First-principles data

- bare monoclinic ZrO2(-111), reaction Zr(OiPr)4* + 4 H* (on O) → Zr vacancy holding 4 H + Zr(OiPr)4(g) at a top Zr atom (originally bonded to 6 O), 1.33 nm² cell: rev-vdW-DF2//r²SCAN+rVV10 (remark: not checked against measurements; a state may be metastable; the last uptake includes an O atom's return to its site) etch product desorption energy 3.67 eV
- (001) CuCl₂ surface, reaction Cu(acnac)2* → Cu vacancy + Cu(acnac)2(g) (acnac = 4-iminopent-2-en-2-olate) at a top Cu atom (originally bonded to 4 Cl), 1.67 nm² surface cell: HSE06-D3(BJ)//r²SCAN+rVV10 (remark: not checked against measurements; a lower magnetic state may exist; a state is an ion pair, not a neutral adsorbed molecule; a state may be metastable; an electron also moves, which the equation doesn't show; its electronic state is in doubt) etch product desorption energy 1.27 eV
- (1̄11) crystal plane of beta-phase ZrF₄, as a surface, reaction Zr(HCOO)4* → Zr vacancy + Zr(HCOO)4(g) at a top Zr atom (originally bonded to 6 F), 1.80 nm² surface cell: r²SCAN+rVV10 (remark: not checked against measurements; a state may be metastable) etch product desorption energy 3.30 eV
- fluorinated rutile SnO₂(110) (9.3 F/nm²), reaction Sn(C2H5)3* + F* → Sn vacancy + SnF(C2H5)3(g) at a top Sn atom (originally bonded to 5 O and 1 F), 1.29 nm² surface cell: r²SCAN+rVV10 (remark: not checked against measurements; a state may be metastable; sensitive to the slab's thickness) etch product desorption energy 2.48 eV
- HfF4(-111), reaction Hf(hfac)4* → Hf vacancy + Hf(hfac)4(g) at a top Hf atom (originally bonded to 6 F), 1.78 nm² cell: rev-vdW-DF2//r²SCAN+rVV10 (remark: not checked against measurements; a state may be metastable) etch product desorption energy 0.91 eV
- CuCl(110), reaction Cu(py)2* + Cl* → Cu vacancy + CuCl(py)2(g) (py = pyridine) at a top Cu atom (originally bonded to 3 Cl), 1.60 nm² cell: rev-vdW-DF2//r²SCAN+rVV10 (remark: not checked against measurements; the whole slab distorted, so it may not be the real surface) etch product desorption energy 2.03 eV
- Cl-terminated (1̄11) surface of monoclinic HfO₂ with 9.2 Cl atoms per nm², reaction Hf(acnac)* + 3 Cl* → Hf vacancy + HfCl3(acnac)(g) (acnac = 4-iminopent-2-en-2-olate) at a top Hf atom (originally bonded to 4 O and 3 Cl), 1.31 nm² surface cell: ωB97M-V//r²SCAN+rVV10 (remark: not checked against measurements; includes the strain of a crowded layer; may include a rearrangement of the surface) etch product desorption energy 2.56 eV
- β-Ga₂O₃(010) slab with a fluorinated surface holding 11.6 F per nm², reaction Ga(acnac)3* → Ga vacancy + Ga(acnac)3(g) (acnac = 4-iminopent-2-en-2-olate) at a top Ga atom (originally bonded to 3 F and 2 O), 1.37 nm² surface cell: ωB97M-V//r²SCAN+rVV10 (remark: not checked against measurements; a state may be metastable; the surface is metastable, as it has a lower form) etch product desorption energy 6.29 eV